Computed values

reaction Ru(acac)* + O* → Ru(CH3C(O)CHC(CH2)O)* + OH* on Ru(10-15), acac: acetylacetonate | r2SCAN+rVV10//rev-vdW-DF2 (remark: the same calculation in rev-vdW-DF2 missed its lab check) | transition-state energy relative to the separately adsorbed reactants 1.42 eV
surface reaction CH₃C(O)₂CHC(CH₃)O* + O* ⟶ CH₃C(O)₂CHC(CH₂)O* + OH* on the Mo(111) slab | r2SCAN+rVV10//rev-vdW-DF2 (remark: the same calculation in rev-vdW-DF2 missed its lab check) | transition-state energy relative to the separately adsorbed reactants 0.59 eV